Simulation summary

formula; symmetry; theory; remark; formation energy [eV/atom]
PdAl2; I4/mmm; RPA@r²SCAN; -; -0.6
SrMgZnIn2; I-4m2; WC; -; -0.3
HfPt5; Cmmm; AM05; -; -0.8
Ta3Ru; Cmcm; r²SCAN+rVV10; -; -0.3
InAlGe2; P4/mmm; HSE06; doubtful: it relaxed to a cell whose proportions differ from the given one's by over 8%; 0.2
SnP2; Pa-3; PBEsol; -; 0.0
Al5As2P3; R3m; PET-MAD-S 1.6 (machine-learned potential); -; -0.7
MoCu3; Pmmm; LDA; doubtful: it includes the strain energy of another functional's geometry; 0.2
Hg3BeSe2Te2; R3m; r²SCAN; -; -0.2
In4Al2N3P3; C222; r²SCAN; -; -0.3
MgZrAu2; P63/mmc; PET-MAD-S 1.6 (machine-learned potential); -; -0.6
CdSn3TeSSe2; Amm2; HSE06; doubtful: it includes the strain energy of another functional's geometry; -0.4
NaLiTlSb; R3m; SCAN; doubtful: it includes the strain energy of another functional's geometry; -0.3
Ti2Rh; Fd-3m; PBEsol; -; 0.0
Sn2TeSe2S4; C2; r²SCAN+D3(BJ); -; -0.4
TaNb5Cd3Ag; Amm2; PBEsol; -; 0.1
PdSb2; Pnnm; vdW-DF2; -; -0.2
InGa2Al; R-3m; PBEsol; -; 0.1
NaNbS3; R-3; r²SCAN; -; -1.2
AgBi2PO6; P2/m; r²SCAN; -; -0.6
In3PAsSb; Imm2; PBEsol; -; -0.1
Zr3Se5Te; P3m1; HSE06+D3(BJ); doubtful: it includes the strain energy of another functional's geometry; -1.4
TaNbInC; P-6m2; MS0; -; -0.4
Ti2Zr4N3; Cm; HSE06; doubtful: it includes the strain energy of another functional's geometry; -1.3